Computed values

At the r2SCAN on HSE06 geometries level, the C_B-C_B complex in hexagonal BN (at the measured lattice, charge +1, spin 1/2, about C2v symmetry, nucleus: B with 3 N at 1.43 to 1.47 Å, 2.51 Å from the atom with the most spin, mean of 2 alike) shows a quadrupole coupling eQVzz/h of ¹¹B of 3.53 MHz and a net spin on the atom (in its Voronoi cell) of 0.020 electrons. At the r2SCAN on HSE06 geometries level, the V_O-B_Mg complex in B1 MgO (charge 0, spin 1/2, about Cs symmetry, nucleus: B with 2 O at 1.50 Å and 3 Mg at 2.48 to 2.51 Å, part of the defect and with the most spin) shows a quadrupole coupling eQVzz/h of ¹¹B of -1.61 MHz and a net spin on the atom (in its Voronoi cell) of 0.495 electrons.